Computed values

| compound | symmetry | system | method | result | expt. |
|---|---|---|---|---|---|
| CuAl3 | R-3m | +0.5% biaxial strain in the (11-20) plane | GGA-PBEsol | volume 15.0 A^3/atom | - |
| Zr<sub>2</sub>NbN<sub>3</sub> | No. 71 | cell parameters taken from Ti<sub>2</sub>NbN<sub>3</sub> | GGA-PBE | average nearest-neighbor distance ⟨d<sub>NN</sub>⟩ 2.147 Å; average Zr-site bond length (6 nearest neighbors) 2.157 Å | - |
| Ru<sub>7</sub>Rh<sub>3</sub> | No. 187 | strained +1.5% in shear between [1-100] and [0001] | CHGNet 0.3.0 (machine-learned potential) | strain energy 0.381 meV atom⁻¹; shear stress component 0.575 GPa | - |
| FeCo<sub>2</sub>Ni | No. 123 | (100)-plane biaxial strain: -0.5% | PET-OMat-S (machine-learned potential) | strain energy 0.274 meV atom⁻¹; average of the two in-plane principal stresses (tension taken as positive) -0.890 GPa | - |
| chromium diiodide | No. 4 | (010)-plane biaxial strain: +1.5% | vdW-DF-C09 | computed electronic band gap 0.27 eV | - |
| Ti<sub>2</sub>Si<sub>3</sub>C<sub>5</sub> | No. 156 | P = 8 GPa | r²SCAN | effective mass of electrons 0.67 m_0 | - |
| L12 Ni3Fe | Pm-3m | - | optB86b-vdW | elastic stiffness constant C<sub>44</sub> 134.9 GPa; largest atomic spin magnetic moment 2.833 μB | C44 = 124 GPa (298 K), ordered moment = 2.99 μB (Cu3Au type, for Fe, ordered state) |
| Ge5Si3 | P3m1 | +1.5% biaxial strain in the (0001) plane | r²SCAN | strain energy 6.092 meV atom⁻¹; average of the two in-plane principal stresses (tension taken as positive) 2.918 GPa | - |